First-principles data

LAK on r2SCAN geometries run on low-density amorphous InGaZnO4 (4.75 g/cm³), O atom (bonded to 1 In and 2 Ga at 1.82 to 2.09 Å) (the lower in coupling of 2 such), defect-free, melt-quenched sample 3 (remark: such values missed their lab check; a learned potential made the glass) finished: ¹⁷O quadrupole coupling C_Q (eQV_zz/h) = 3.47 MHz